With HSE06, we obtain for Zn_i in cubic spinel zinc indate (remark: further charges may be stable) a transition level ε(2+/1+) measured from the VBM of 2.84 eV, a transition level ε(2+/1+) measured down from the CBM of 0.11 eV, a transition level ε(1+/0) measured from the VBM of 2.92 eV and a donor ionization energy (1+/0) of 0.03 eV.
Calculations on Cd_Hg in ZnCdHg2S4 in I-42m (in the growth that favours it most) with r²SCAN with HSE06 band edges yield an energy of defect formation with the Fermi level at the gap centre of -0.06 eV.